ScTe (space group P6₃/mmc, #194), +1% equibiaxial strain in (0001) by LDA (VWN) -> density of states N(E) averaged over approximately EF ± 0.2 eV 0.627 states/eV per atom
Hf₂Ni₃Cu₃ (space group R32, #155) by AM05 -> density of states N(E) averaged over approximately EF ± 0.2 eV 0.442 states/eV per atom
Ti₄Mo₃ (space group Cm, #8) by MVS -> density of states N(E) averaged over approximately EF ± 0.2 eV 1.053 states/eV per atom
Sr₂Fe₄GeP₃ (space group Amm2, #38) by vdW-DF3-opt2 -> density of states N(E) averaged over approximately EF ± 0.2 eV 0.511 states/eV per atom
GaAlNBi (space group Pmn2₁, #31), +3.6% equibiaxial strain in (010) by r2SCAN+D4 -> density of states N(E) averaged over approximately EF ± 0.2 eV 0.298 states/eV per atom
NiAu₃ (space group I4/mmm, #139) by PBEsol (remark: doubtful: the average over energy may be far from the value at the Fermi level itself, and can even change the other way) -> density of states N(E) averaged over approximately EF ± 0.2 eV 0.569 states/eV per atom
Y₂Ir₆B (space group Fm-3m, #225), +2% equibiaxial strain in (001) by PBEsol -> density of states N(E) averaged over approximately EF ± 0.2 eV 0.475 states/eV per atom, ΔE vs. the undeformed cell 14.55 meV per atom, mean in-plane stress (negative in compression) 7.451 GPa
GdCu₂ (space group Imma, #74), +1.5% equibiaxial strain in (001) by HSEsol -> density of states N(E) averaged over approximately EF ± 0.2 eV 0.532 states/eV per atom, spin polarization P close to the Fermi level 7.72 %, largest single-site spin moment (m_max) 7.181 Bohr magnetons
HfCuIr₂Co₂Al₂ (space group P-4m2, #115), +3% equibiaxial strain in (001) by r2SCAN -> density of states N(E) averaged over approximately EF ± 0.2 eV 0.361 states/eV per atom, mean in-plane stress (negative in compression) 8.679 GPa
ZrNbF6 (space group Fm-3m) by r2SCAN (remark: doubtful: a missing or small moment may come from starting with too little spin, or none) -> density of states N(E) averaged over approximately EF ± 0.2 eV 1.148 states/eV per atom
VNi₂Al (space group P4/mmm, #123) by HISS -> density of states N(E) averaged over approximately EF ± 0.2 eV 0.502 states/eV per atom, mean carrier speed at the Fermi energy 4.101 10⁵ m/s
ScRh₂NiB (space group P4/mmm, #123) by LDA -> density of states N(E) averaged over approximately EF ± 0.2 eV 0.055 states/eV per atom
Fe₈Al (space group I4/mmm, #139) by PBEsol -> density of states N(E) averaged over approximately EF ± 0.2 eV 0.966 states/eV per atom, largest single-site spin moment (m_max) 2.192 Bohr magnetons
Fe₄SiGe₃ (space group Im-3m, #229) by HSE06 (remark: doubtful) -> density of states N(E) averaged over approximately EF ± 0.2 eV 0.120 states/eV per atom
MnRuBr₆ (space group C2/m, #12) by LDA -> density of states N(E) averaged over approximately EF ± 0.2 eV 0.859 states/eV per atom, spin polarization P close to the Fermi level -8.49 %, largest single-site spin moment (m_max) 4.257 Bohr magnetons
CrFeIr₂ (space group Pmmm, #47), +3% equibiaxial strain in (001) by HSE06 -> density of states N(E) averaged over approximately EF ± 0.2 eV 0.450 states/eV per atom, spin polarization P close to the Fermi level -26.40 %
TaPd₇ (space group C2/m, #12) by r2SCAN -> density of states N(E) averaged over approximately EF ± 0.2 eV 0.590 states/eV per atom
BaMgGa₄ (space group P6/mmm, #191) by r2SCAN -> density of states N(E) averaged over approximately EF ± 0.2 eV 0.459 states/eV per atom
Si2C3 (space group Imma), +0.8% biaxial strain in the (010) plane by GFN1-xTB (tight binding) (remark: doubtful: the k-mesh, or the interpolation on it, may be too coarse) -> density of states N(E) averaged over approximately EF ± 0.2 eV 0.210 states/eV per atom
NiIr₂Cu₃ (space group Pmmm, #47) by LDA -> density of states N(E) averaged over approximately EF ± 0.2 eV 0.930 states/eV per atom
Co₃Ga (space group Pm-3m, #221) by r2SCAN -> density of states N(E) averaged over approximately EF ± 0.2 eV 1.116 states/eV per atom, mean carrier speed at the Fermi energy 2.542 10⁵ m/s, spin polarization P close to the Fermi level -68.27 %, largest single-site spin moment (m_max) 1.640 Bohr magnetons
Ni₂CoTaO₆ (space group R3, #146) by OFR2 -> density of states N(E) averaged over approximately EF ± 0.2 eV 0.497 states/eV per atom, spin polarization P close to the Fermi level -64.38 %, largest single-site spin moment (m_max) 2.751 Bohr magnetons
YTi₂Al₄ (space group I4/mmm, #139) by PBEsol -> density of states N(E) averaged over approximately EF ± 0.2 eV 1.035 states/eV per atom
Ca₂LiGa₃Al₄ (space group P-4m2, #115) by HSE06 -> density of states N(E) averaged over approximately EF ± 0.2 eV 0.180 states/eV per atom, G_VRH 41.36 GPa, isotropic Young's modulus in the Voigt–Reuss–Hill (VRH) scheme 99.72 GPa, second-order elastic constant C11 102.9 GPa, second-order elastic constant C12 36.25 GPa, second-order elastic constant C13 24.05 GPa